Calculated properties

1. rhombohedral NaLiBi2O6 (R3): PW91 (remark: doubtful: it includes the strain energy of another functional's geometry) E_form -1.21 eV/atom
2. orthorhombic Ba2TiPbO6 (Amm2): r²SCAN (remark: doubtful: it includes the strain energy of another functional's geometry) E_form -2.68 eV/atom
3. Ta2NbC3 (P-3m1): PET-OMat-S (machine-learned potential) E_form -0.60 eV/atom
4. trigonal Pt3Se4Te2 (P3m1): PBE (remark: doubtful: it includes the strain energy of another functional's geometry) E_form -0.36 eV/atom
5. ScInO3 (Cm): MACE-MPA-0 (machine-learned potential) E_form -2.64 eV/atom
6. cubic Ca3PCl3 (Pm-3m): PBE E_form -2.04 eV/atom
7. orthorhombic WGeSi2O8 (Pmmm): PBEsol E_form -2.14 eV/atom
8. tetragonal Fe2CoNi (P4mm): MACE-MPA-0 (machine-learned potential) E_form 0.01 eV/atom